First-principles data

At the PBEsol level, a sheet of SnPtSe4 (space group C2/m) (2 layers) shows an E_vac − E_VBM of 5.35 eV.